At the r2SCAN level, CaThGe₃ (Cmcm) shows a heat of formation of -0.62 eV atom⁻¹.
At the PBE level, BaLaBi (I4/mmm) shows a heat of formation of -0.78 eV atom⁻¹.